Simulation summary

- near-interface indium vacancy in a-HfO₂/a-In₂O₃, d_int = 3.0 Å (in a-In₂O₃, from interface #1): hybrid DFT (HSE06) (remark: one site in one model; a metastable level; includes a wider rearrangement of the stack; a broken-symmetry spin state; this method missed its lab check) transition level above valence band of amorphous In2O3 (+3/+2) 1.01 eV